DFT results

Mg4CdS5 [I4/m] by r²SCAN → mean atomic volume 18.2 Å³/atom
Bi4Ru3IrO14 [R-3m] by r²SCAN → mass per unit volume 9.38 g/cm^3, energy above the lowest-energy combination of other phases 6 meV/atom, cohesive energy 4.60 eV/atom, DOS at EF 0.28 per eV per atom
Sc3HfN4 [I4/mmm] by r²SCAN → spin polarization of the current (negative for minority spin) 0.00 %, min. plasma freq. over all directions 4.74 eV, maximum directional plasma frequency ωp,max 5.25 eV, ρ0λ 16.7 10⁻¹⁶ Ω m², resistivity times electron mean free path along the axis where the product is smallest 15.9 10⁻¹⁶ Ω m², (ρλ)_max (worst axis) 18.7 10⁻¹⁶ Ω m²
La2BiSbO4Se2 [Amm2] by r²SCAN → bulk elastic modulus 81 GPa
CaSb2Te4 [R-3m] by r2SCAN's bands fitted to HSE06's (with spin-orbit coupling) → energy gap Eg of the band structure used, at the HSE06+SOC level 0.53 eV
SrOs3RhB4(101) surface [P2] by r²SCAN → surface energy σ 1.95 J m⁻²
rock-salt calcium selenide by HSE06 → calculated smallest direct gap 4.03 eV [expt.: smallest direct gap 4.9 eV (NaCl type, single crystal, 2 K, direct gap at X point)]
La2LuYTi4O10S4 [Amm2], (110) surface by r²SCAN → surface energy σ 1.01 J m⁻²
elemental silver [Cmcm] by r²SCAN → mass per unit volume 10.26 g/cm^3, energy above the lowest-energy combination of other phases 23 meV/atom, cohesive energy 2.85 eV/atom, DOS at EF 0.25 per eV per atom [expt.: Ag (Fm-3m): cohesive energy 2.96 eV per atom (0 K); Ag (cubic, Fm-3m): density 10.49 g/cm³]
MoBO3 [R-3c] by r²SCAN → mass per unit volume 5.13 g/cm^3, energy above the lowest-energy combination of other phases 56 meV/atom, cohesive energy 6.23 eV/atom
Ba2PtIn2BiAs2(01-12) surface [P3m1] by r2SCAN+rVV10 → surface energy σ 0.72 J m⁻²
NaCaBr3Cl2 [Pnma] by r²SCAN → mass per unit volume 2.82 g/cm^3, energy above the lowest-energy combination of other phases 53 meV/atom, cohesive energy 3.03 eV/atom
chalcopyrite lithium indium telluride by r2SCAN+rVV10 → mass per unit volume 4.79 g/cm^3, energy above the lowest-energy combination of other phases -31 meV/atom, cohesive energy 3.07 eV/atom [expt.: density 4.87 g/cm³ (tetragonal)]
Be5Ge2Si3N10 [P-4m2], temperature: 300 by r²SCAN → LTC in the direction of easiest heat flow at room temperature from the phonon Boltzmann equation at the r2SCAN level 177.14 W/mK, isotopically pure average lattice thermal conductivity at room temperature (r2SCAN, BTE) 163.98 W/mK, proportion of heat-carrying phonon scattering due to four-phonon interactions in an r2SCAN BTE calculation at room temperature 2.0 %, phonon MFP at 50% of cumulative κL at room temperature from the Boltzmann transport equation with r2SCAN 96.9 nm, r2SCAN-BTE κl ∥ a at room temperature 177.14 W/mK, lattice thermal conductivity along the b axis at room temperature (BTE, r2SCAN) 177.14 W/mK
InAl4N5 [P21] by r2SCAN+rVV10, quasi-harmonic to first order → r²SCAN orientation-averaged coefficient of linear thermal expansion at room temperature 3.3 ppm/K, r2SCAN average linear TEC in the range 300–1000 K 5.1 ppm/K, Grüneisen γ (300 K, r²SCAN) 0.82, thermal pressure coefficient αK_T at room temperature calculated with r²SCAN 1.92 MPa/K
Sc6SeS4 [C2/m] by PBEsol → rigidity modulus 50 GPa, E 127 GPa
TiNbB2 [Amm2] by r²SCAN → rigidity modulus 199 GPa, E 469 GPa
sillimanite (Al2SiO5) [Pnma] by r²SCAN → mass per unit volume 3.24 g/cm^3, energy above the lowest-energy combination of other phases -1 meV/atom, cohesive energy 6.46 eV/atom [expt.: density 3.24 g/cm³ (sillimanite, calculated from unit cell)]
HfAl4C4 [R-3m] by r²SCAN → mean atomic volume 11.7 Å³/atom
cubic nickel diphosphide by r²SCAN → E_form -0.42 eV/atom [expt.: NiP2 (C2/c): formation enthalpy -40 kcal/mol, or -0.578 eV/atom (298 K)]
CuBe7B2 [P4mm] by r²SCAN → mass per unit volume 2.99 g/cm^3, energy above the lowest-energy combination of other phases 32 meV/atom, cohesive energy 4.33 eV/atom, DOS at EF 0.09 per eV per atom
K4SnO4 [P-1], (101) surface by r²SCAN → surface energy σ 0.40 J m⁻²
Zr5MoN [Fd-3m] by PBEsol → mass per unit volume 7.47 g/cm^3, energy above the lowest-energy combination of other phases 122 meV/atom, DOS at EF 1.06 per eV per atom
Os4Te3Se5 [P1] by r2SCAN+rVV10 → bulk elastic modulus 161 GPa